When a neutral Ta vacancy in TaW2Mo [Fm-3m] (32-atom cell, from the pure elements) is calculated with SevenNet-l3i5 (machine-learned potential), the defect formation energy is 3.10 eV.
We ran HSE06 on a neutral Se-on-Cu antisite in CuGePSe [R3m] (28-atom cell, from the pure elements) (remark: doubtful: it includes the strain energy of another functional's geometry) and found that its defect formation energy is 3.17 eV.
We ran r²SCAN on a neutral yttrium-on-copper antisite defect (YCu) (12-fold site) in YCu3Al2 [Cmmm, orthorhombic] (vs. pure elements, 36 atoms/cell) and found that its defect formation energy is 2.53 eV.
We ran r²SCAN+D3(BJ)-ATM on a neutral missing tin atom (VSn) in SnGa2O4 [Ama2, orthorhombic] (vs. pure elements, 42 atoms/cell) and found that its defect formation energy is 3.89 eV.
We ran PBEsol on a neutral Co vacancy (next to 6 Co, 7 Ga and 1 Ge) in Co6Ga5Ge [Cmmm] (36-atom cell, from the pure elements) and found that its defect formation energy is 0.13 eV.
We ran r²SCAN+SOC on a neutral missing titanium atom (VTi) (site 3 of 4) in Ti6InBi [Amm2, orthorhombic] (vs. pure elements, 32 atoms/cell) (remark: doubtful: it includes the strain energy of another functional's geometry) and found that its defect formation energy is 1.27 eV.
We ran PBEsol on a neutral missing tellurium atom (VTe) (site 3 of 3) in Pb7SeTe6 [I4/mmm, tetragonal] (vs. pure elements, 28 atoms/cell) and found that its defect formation energy is 1.76 eV.
We ran mBEEF on a neutral missing magnesium atom (VMg) (site 1 of 3) in Mg3Zn4S7 [Cm, monoclinic] (vs. pure elements, 42 atoms/cell) (remark: doubtful: it includes the strain energy of another functional's geometry) and found that its defect formation energy is 6.32 eV.